HSE06 hybrid DFT run on NaLi2BiO4 (Fmmm) finished: strong-absorption onset (α = 10 μm⁻¹) = 3.073 eV, reflectance (589 nm) = 14.54 %, refractive index at 589 nm = 2.233, k at 589 nm = 0.000, refractive index at 193 nm = 1.936, k at 193 nm = 0.915